Simulation summary

HSE06 run on Cu2GeS3 (space group #36), substitutional In impurity at the Ge site (In_Ge), 1 in 6 (remark: doubtful: it includes the strain energy of another functional's geometry) finished: substitution energy E_sub = 0.10 eV
r²SCAN+D3(BJ) run on TaNb2Ir (space group #131), neutral interstitial N (N_i), 32-atom cell, from the pure elements (remark: doubtful: this method may have relaxed the cell to another structure than the given one) finished: formation energy E_f = 0.23 eV
r2SCAN run on PdAu (space group #12), neutral Pd vacancy (V_Pd), 36-atom cell, Pd-rich finished: formation energy E_f = 1.01 eV
PBEsol run on ordered YIr2Ge1.5Si0.5 (space group #115), neutral Si vacancy (V_Si), 40-atom cell finished: electronic density of states near the Fermi level (within about 0.4 eV) = 0.507 states/eV per atom